Computed values

Formula	Space group	System	Method	Result
Ca2Ni2Ge3	Cmcm	-	r²SCAN	optical absorption per unit volume of a small spherical particle in water between 400 and 700 nm 15 μm²/μm³; optical absorption per unit volume of a small spherical particle in water between 700 and 1350 nm 6.6 μm²/μm³
Fr6PbF8	R-3	-	r²SCAN	computed E_gap 4.74 eV
TaNi7P2	I4/mmm	-	r²SCAN	formation enthalpy -0.43 eV atom⁻¹
Sr2ZnIn	Fm-3m	-	r²SCAN	optical absorption per unit volume of a small spherical particle in water between 400 and 700 nm 29 μm²/μm³; optical absorption per unit volume of a small spherical particle in water between 700 and 1350 nm 8.2 μm²/μm³
AgIn5S8	C2	-	r²SCAN+rVV10	average QTAIM charge of Ag 0.39 e; average QTAIM charge of In 1.32 e; average QTAIM charge of S -0.87 e
Mg3V2Al18	Fd-3m	-	r²SCAN	modulus of rigidity 62.5 GPa; Young's modulus E 153 GPa; Poisson's ratio (μ) 0.23; density ρ 2.89 g/cm3; bulk modulus under hydrostatic loading 93.9 GPa; Ranganathan–Ostoja-Starzewski anisotropy index 0.05
YMg7Zn5	Imm2	-	r²SCAN	free-carrier plasma frequency 4.65 eV; r.m.s. Fermi speed 7.55 ×10⁵ m/s; ρλ 18.8 ×10⁻¹⁶ Ω m²; smallest intraband plasma frequency 3.97 eV; Drude plasma energy (maximum over directions) 5.77 eV; ρλ product along the best axis 13.3 ×10⁻¹⁶ Ω m²
Cu3GeO4	Pmn2_1	-	r²SCAN+U	O 2p electron count per atom (filled states) 5.1; band center ε_2p − E_F of occupied O states -4.89 eV
Rb3TlAc2O6	C2/m	-	r²SCAN + spin-orbit coupling	r2SCAN gap with SOC 1.72 eV
La3CuAu3	Imm2	-	r²SCAN	hyperbolic window width 0.00 eV; average interband dielectric loss factor ε″ over the 800–2500 nm band 45
Pd5SiBi	P4/mmm	-	r²SCAN	Pd 4d electron count per atom (filled states) 9.3; band center ε_4d − E_F of occupied Pd states -3.25 eV; Si 3p electron count per atom (filled states) 2.7; band center ε_3p − E_F of occupied Si states -4.43 eV; Bi 6s electron count per atom (filled states) 1.7; band center ε_6s − E_F of occupied Bi states -11.45 eV
Ni3Cu	Pmmn	-	r²SCAN	stiffness matrix element C44 86.4 GPa; stiffness matrix element C55 57.9 GPa; stiffness matrix element C66 59.7 GPa
Y6InP2Se3	C2/m	-	r²SCAN	electronic density of states at the Fermi level N(E_F) 0.30 per eV per atom
CsKMo3O10	P-1	-	r²SCAN	magnitude of the K quadrupole coupling constant 2.94 MHz; frequency of the uppermost K NQR line 1.52 MHz
Cu2TiSn	P4/mmm	Mössbauer hyperfine parameters of 119Sn	r²SCAN	δ(Sn) relative to CaSnO3 or SnO2 1.67 mm/s; quadrupole splitting (QS) at the Sn site -1.48 mm/s; zz component of the Sn electric-field-gradient tensor in its principal axis system 17.9 ×10²¹ V/m²; Sn-site field-gradient asymmetry parameter 0.00
Na2CeAcTe4	P2/m	-	r²SCAN+rVV10 shifted to the HSE06 gap	n(589 nm) for E ⊥ bc 2.47; index of refraction along b at a wavelength of 589 nm 2.61; refractive index along the c axis at 589 nm 2.61
Tb5Au2Sb	I4/mcm	-	r²SCAN	optical absorption per unit volume of a small spherical particle in water between 400 and 700 nm 24 μm²/μm³; optical absorption per unit volume of a small spherical particle in water between 700 and 1350 nm 6.3 μm²/μm³
CoPd3Ge4	Pm	-	r²SCAN	volume 15.3 Å³/atom
BaMnAm2S5	I4/mcm	-	r²SCAN	formation enthalpy -1.90 eV atom⁻¹
Zr2Au6Al	C2/m	-	r²SCAN	reflectivity at 450 nm 51 %; reflectivity at 550 nm 52 %; reflectivity at 633 nm 52 %; reflectivity at 650 nm 52 %
La4PdTe3	Cmmm	-	r²SCAN+rVV10	La 5d electron count per atom (filled states) 2.1; band center ε_5d − E_F of occupied La states -2.51 eV; La 4f electron count per atom (filled states) 0.2; band center ε_4f − E_F of occupied La states -2.35 eV; Pd 4d electron count per atom (filled states) 9.2; band center ε_4d − E_F of occupied Pd states -3.31 eV
Ti2ZnC	P6_3/mmc	-	r²SCAN	optical absorption per unit volume of a small spherical particle in water between 400 and 700 nm 15 μm²/μm³; optical absorption per unit volume of a small spherical particle in water between 700 and 1350 nm 7.7 μm²/μm³
Hf4SiC2As	P-6m2	-	r²SCAN	imaginary part of the interband dielectric function at 0.5 eV 54; imaginary part of the interband dielectric function at 0.75 eV 33; imaginary part of the interband dielectric function at 1 eV 23; imaginary part of the interband dielectric function at 1.25 eV 21; imaginary part of the interband dielectric function at 1.5 eV 24; imaginary part of the interband dielectric function at 2 eV 18
CaSn2S5	P-1	-	r²SCAN+rVV10 shifted to the HSE06 gap	n(0) 2.62; optical dielectric constant 6.84; refractive index at 589 nm 2.94; optical anisotropy Δn in the long-wavelength limit 0.140; Δn(589 nm) 0.167; photon energy at which the direct absorption coefficient reaches 1 μm⁻¹ 1.80 eV